First-principles data

- Al$_{4}$CoCu$_{3}$ [P4/mmm, No. 123], (001) surface plane: r²SCAN work function 4.45 eV
- Ag$_{2}$GaSr [Pnma, No. 62]: r²SCAN formation energy -0.30 eV/atom
- ilmenite-type calcium stannate, ion: Cu, by: interstitial, directions: 1: a search for hops corrected in HSE06 (with a learned potential, which alone relaxed some or all structures) migration barrier for interstitial Cu along the easiest path, by HSE06 1.811 eV
- MgS$_{2}$Y$_{4}$ [Cmcm, No. 63]: r2SCAN+rVV10 volume 25.3 Å³/atom